compound, symmetry, theory, result
ZnCoLa₄, P2₁/m, r2SCAN, shortest La–Co distance 2.61 Å; shortest La–Zn distance 3.05 Å
NbCs₂OCl₅, I4mm, r²SCAN+rVV10, shortest Nb–O distance 1.72 Å; shortest Nb–Cl distance 2.42 Å; shortest Cs–Cl distance 3.51 Å